Q: What does HSE06@PBE give for a sheet of PbZrBr6 (-3% biaxial strain in its plane)?
A: The ionization potential (IP) is 7.43 eV.